First-principles data

Compound & Space group & System & Theory & Remark & ¹⁴N nuclear quadrupole coupling constant [MHz] & ηQ \\
\hline
wurtzite AlN & P63mc & B on Al's site next to Zr on Al's site, charge -1, spin 1, about Cs symmetry, nucleus: N with 1 B at 1.45 Å, 2 Al at 1.91 Å and 1 Zr at 2.13 Å, 2.13 Å from the atom with the most spin & HSE06 & sensitive to the k-mesh; the sign means little, as η is near 1 & -0.68 & 0.93 \\